DFT results

4H-silver monoiodide (space group P63mc, No. 186), freestanding sheet, 3-layer-thick film by optPBE-vdW -> electron affinity 4.16 eV
orthorhombic elemental phosphorus (space group Amm2, No. 38), neutral H interstitial, pure-element reservoirs, 24-atom supercell by r²SCAN+rVV10 -> energy of formation 0.67 eV
lime (CaO), O-site Br, 1/16 substitution by r2SCAN -> ΔE_sub 6.12 eV
monoclinic Ag2GeIn2O6 (space group C2/m, No. 12), O-site N (4-fold site), 1/18 substitution by SevenNet-0 (machine-learned potential) -> ΔE_sub 3.55 eV
trigonal TaTi2C3 (tantalum titanium carbide) (space group P-3m1, No. 164) by OFR2 (remark: doubtful: it includes the strain energy of another functional's geometry) -> E_f -0.97 eV/atom
tetragonal Sc-Hf-Ga compound ScHf2Ga9 (space group P4/mmm, No. 123), neutral Ga-on-Sc antisite, 48-site supercell by HSE06 -> mean density of states in a window of roughly ±0.4 eV centred on E_F 0.314 states/eV per atom
cubic KVCl6 (potassium vanadium chloride) (space group F-43m, No. 216), (110)-oriented surface, film thickness 10.2 Å by HSE06 -> calculated energy band gap 2.04 eV
Hf3ZrN (space group Pm-3m), neutral Zr vacancy, 35-atom cell, from the pure elements by PBEsol -> energy of formation 2.80 eV
Ag4CuS2 (space group R-3m), (0001) surface, 14.2 Å film by vdW-DF3-opt2 -> WF 4.85 eV
rhombohedral Hf4VC5 (hafnium vanadium carbide) (space group R-3m, No. 166), neutral Hf monovacancy (site 1 of 2), pure-element reservoirs, 30-atom supercell by r2SCAN -> energy of formation 9.64 eV
cubic elemental chromium (space group Pm-3n, No. 223) by WC -> mean density of states in a window of roughly ±0.4 eV centred on E_F 0.843 states/eV per atom
tetragonal Y-Fe-Pd compound YFePd6 (space group P4/mmm, No. 123), neutral Fe monovacancy, 32-site supercell by PBEsol -> mean density of states in a window of roughly ±0.4 eV centred on E_F 0.824 states/eV per atom, spin polarization around the Fermi energy -10.14 %, total spin magnetic moment of the cell 12.34 μ_B, largest single-site spin moment (m_max) 3.380 μ_B
NbRhNi (space group Amm2), (010) surface, 3.6 Å film by mBEEF (remark: doubtful: it includes the strain energy of another functional's geometry) -> γ_surf 2.39 J/m^2
orthorhombic Ba2SrO3 (barium strontium oxide) (space group Fddd, No. 70), O-site S (site 1 of 2), 1/12 substitution by HISS -> calculated largest energy gap near the Fermi level 4.355 eV, calculated occupied-unoccupied gap 4.355 eV
orthorhombic TaMoSi (tantalum molybdenum silicide) (space group Ima2, No. 46), (010)-oriented surface, film thickness 6.0 Å by PET-OMat-S (machine-learned potential) -> γ_surf 2.81 J/m^2
tetragonal LuCrO4 (lutetium chromium oxide) (space group I41/amd, No. 141), (110)-oriented surface, film thickness 9.9 Å by r2SCAN -> total magnetic moment per atom 0.17 μ_B/atom
Pd2AgSn2 (space group P-3m1) by PBEsol -> mean atomic volume 19.3 Å3/atom
tetragonal ordered Ge0.125Si0.875 (space group P-4m2, No. 115) by PBEsol0 -> calculated largest energy gap near the Fermi level 1.690 eV, calculated occupied-unoccupied gap 1.690 eV
orthorhombic silicon(IV) oxide (space group P212121, No. 19), Si-site Zn (site 2 of 2), 1/8 substitution by HSE06 -> calculated largest energy gap near the Fermi level 4.718 eV, calculated occupied-unoccupied gap 1.566 eV, total spin magnetic moment of the cell 2 μ_B, largest single-site spin moment (m_max) 0.717 μ_B [measured: undoped SiO2 (phase not stated): band gap = 9.0 eV (300 K)]
trigonal IKO6Pt (space group P312, No. 149) by PBEsol -> B_0 57 GPa
tetragonal Sc-Hf-Ir compound ScHf3Ir12 (space group P4/mmm, No. 123), neutral He interstitial, 32-site supercell by PBEsol -> mean density of states in a window of roughly ±0.4 eV centred on E_F 0.730 states/eV per atom
rhombohedral B2BaO6V (space group R-3, No. 148), B-site Hg, 1/8 substitution by r²SCAN+rVV10 -> calculated largest energy gap near the Fermi level 1.042 eV, calculated occupied-unoccupied gap 0.000 eV
perovskite SrHfS3 (space group Pnma), (100) surface, 3.5 Å film by r²SCAN+D3(BJ)+SOC -> γ_surf 1.13 J/m^2
VTlF2 (vanadium thallium fluoride), thin (11-20)-oriented layer, ≈10-Å-thick layer with the outermost Tl substituted by In, indices in the ordered crystal's lattice basis by PBEsol -> WF 3.39 eV